Relaxed structures from a DFT study of these cases:
- bulk polar (Pca21) Hf0.5Zr0.5O2; ordered alloy, stress-free
- bulk hcp Ti; stress-free
- a shorted capacitor of polar (Pca21) Hf0.5Zr0.5O2 (001) between Ti(0001) electrodes; 8 cation planes thick, ordered alloy, hcp Ti strained to fit the film, abrupt single-domain model

They can include metastable forms, forms that only their symmetry keeps from distorting, and reference structures, such as a clean host or a free molecule. Many lattices were held, and may come from another functional. Learned potentials proposed many of the starting structures, and made any amorphous part.

A periodic stack of film and electrode (24 Hf, 96 O, 60 Ti and 24 Zr atoms), relaxed in r2SCAN+rVV10 with its third lattice vector free:
204
Lattice="5.2453 0 0 0.0046 15.1053 0 1.8472 -2.9493 33.9781" pbc="T T T"
O 3.434 1.027 0.643
O 3.472 11.001 0.669
O 0.821 11.66 0.679
O 0.771 1.643 0.824
O 0.882 6.595 0.827
O 4.079 13.709 1.008
O 1.417 14.125 0.996
O 4.091 3.781 1.06
O 1.433 9.051 1.116
O 1.477 3.994 1.162
O 4.084 8.643 1.181
Zr 2.756 0.056 2.37
Zr 2.794 5.104 2.4
Zr 2.81 10.071 2.445
Hf 0.166 12.755 2.366
Hf 0.154 2.739 2.453
Hf 0.177 7.714 2.474
O 1.92 11.778 3.119
O 4.5 1.057 3.172
O 1.879 1.69 3.211
O 4.552 6.054 3.201
O 1.946 6.764 3.217
O 4.546 11.114 3.186
O 3.821 13.779 3.603
O 1.174 14.129 3.608
O 3.823 3.7 3.665
O 1.183 4.077 3.708
O 3.859 8.729 3.718
O 1.21 9.119 3.694
Hf 5.073 0.026 4.909
Zr 2.467 12.769 4.914
Zr 2.452 2.709 4.961
Hf 5.075 5.046 4.979
Zr 2.464 7.74 4.997
Hf 5.083 10.086 4.97
O 3.335 1.01 5.67
O 0.697 1.687 5.717
O 3.333 6.041 5.706
O 0.695 6.733 5.718
O 3.324 11.073 5.663
O 0.708 11.77 5.676
O 4.034 3.682 6.232
O 1.393 4.072 6.242
O 1.388 9.111 6.237
O 4.049 13.757 6.169
O 1.405 14.139 6.169
O 4.04 8.726 6.25
Zr 2.775 0.025 7.457
Hf 5.415 2.718 7.489
Zr 2.786 5.07 7.506
Hf 5.416 7.754 7.509
Zr 2.787 10.101 7.496
Hf 5.41 12.788 7.457
O 4.529 1.051 8.224
O 1.908 1.721 8.225
O 4.553 6.067 8.245
O 1.929 6.776 8.211
O 4.542 11.107 8.219
O 1.92 11.807 8.177
O 3.844 13.773 8.708
O 1.201 14.156 8.714
O 3.854 3.702 8.773
O 1.209 4.081 8.779
O 3.855 8.734 8.778
O 1.212 9.124 8.77
Hf 5.086 0.031 9.977
Zr 2.463 2.715 10.026
Hf 5.079 5.051 10.031
Zr 2.457 7.762 10.045
Hf 5.058 10.088 10.032
Zr 2.467 12.754 10.002
O 3.352 1.04 10.745
O 0.709 6.73 10.744
O 0.672 11.792 10.696
O 0.725 1.686 10.811
O 3.338 6.047 10.762
O 3.342 11.097 10.785
O 1.393 -0.951 11.247
O 4.037 13.789 11.213
O 4.056 3.688 11.324
O 1.413 4.071 11.322
O 4.015 8.732 11.325
O 1.371 9.114 11.298
Zr 2.784 0.034 12.515
Hf 5.415 7.731 12.537
Hf 5.395 12.814 12.483
Hf 5.454 2.732 12.573
Zr 2.824 5.065 12.578
Zr 2.76 10.056 12.659
O 1.853 11.816 13.105
O 4.544 1.074 13.337
O 4.586 6.015 13.323
O 1.934 6.757 13.284
O 1.903 1.684 13.398
O 4.439 11.251 13.482
O 3.891 13.801 13.698
O 1.26 -0.991 13.78
O 3.923 8.599 13.835
O 1.123 9.117 13.793
O 3.922 3.653 13.883
O 1.3 4.091 13.882
Zr 2.558 12.552 14.911
Hf 5.151 -0.015 15.006
Hf 5.066 5.008 15.115
Zr 2.384 7.871 15.07
Hf 4.791 10.065 15.132
Zr 2.458 2.728 15.172
O 0.953 11.458 15.921
O 1.106 6.407 16.014
O 3.743 6.367 15.989
O 3.882 -1.155 16.103
O 1.175 1.287 16.089
O 3.815 1.352 16.075
O 1.282 -1.251 16.292
O 0.95 8.878 16.283
O 1.143 3.867 16.415
O 3.815 3.867 16.406
O 3.716 11.48 16.432
O 3.675 8.842 16.53
Zr 2.198 10.256 17.228
Zr 2.58 0.039 17.411
Hf 5.129 2.449 17.366
Hf 5.074 7.442 17.398
Hf 5.124 12.822 17.372
Zr 2.515 5.227 17.496
O 5.981 5.831 18.598
O 3.416 7.102 18.636
O 6.158 11.471 18.628
O 3.39 13.225 18.6
O 6.001 8.687 18.817
O 3.329 10.13 18.946
Ti 4.382 -0.427 19.829
Ti 1.726 13.153 19.849
Ti 1.437 1.266 19.903
Ti 4.263 5.614 19.889
Ti 1.69 7.158 19.93
Ti 1.509 4.172 20.026
Ti 4.256 11.637 19.961
Ti 4.055 2.559 20.058
Ti 4.244 8.674 20.083
Ti 1.604 10.143 20.151
Ti 5.179 -1.912 22.111
Ti 2.472 -0.298 22.051
Ti 5.11 1.091 22.214
Ti 2.385 2.6 22.187
Ti 5.029 4.097 22.153
Ti 2.552 5.656 22.228
Ti 5.217 7.015 22.157
Ti 2.428 8.54 22.237
Ti 2.583 11.831 22.193
Ti 5.016 10.253 22.253
Ti 1.549 -1.83 24.413
Ti 4.169 -0.478 24.376
Ti 1.562 4.09 24.436
Ti 4.253 8.599 24.417
Ti 1.675 10.177 24.403
Ti 1.658 1.087 24.461
Ti 4.172 2.673 24.475
Ti 4.277 5.635 24.457
Ti 1.602 7.161 24.522
Ti 4.286 11.732 24.523
Ti 5.051 1.067 26.592
Ti 2.417 11.704 26.641
Ti 5.132 -1.816 26.717
Ti 2.526 -0.442 26.669
Ti 2.422 2.645 26.726
Ti 5.14 4.198 26.706
Ti 2.508 5.632 26.667
Ti 5.077 7.178 26.724
Ti 2.576 8.717 26.712
Ti 5.174 10.108 26.671
Ti 6.727 1.006 28.908
Ti 4.32 2.607 28.858
Ti 4.237 11.664 28.883
Ti 1.647 -1.974 28.974
Ti 4.132 -0.322 28.984
Ti 1.682 4.264 28.951
Ti 4.157 5.752 29.013
Ti 6.815 7.17 28.974
Ti 4.294 8.664 29.033
Ti 1.668 10.129 28.988
O 6.006 8.658 30.204
Ti 2.515 2.603 31
Ti 5.04 -1.85 31.135
Ti 5.068 1.179 31.15
Ti 5.134 4.116 31.068
Ti 2.331 -0.392 31.213
Ti 5.202 10.295 31.152
Ti 2.603 11.729 31.156
Ti 2.485 5.599 31.309
Ti 5.179 7.15 31.347
Ti 2.533 8.677 31.274
O 3.437 3.987 32.245
O 6.05 2.642 32.282
O 3.318 -1.788 32.404
O 5.803 -0.311 32.388
O 3.176 1.135 32.505
O 5.907 5.578 32.526
Zr 4.222 -0.361 33.798
Hf 6.981 -2.895 33.921
Hf 7.084 2.109 33.946
Zr 4.389 4.745 33.936
Hf 6.991 7.08 33.919
Zr 4.362 9.667 33.897
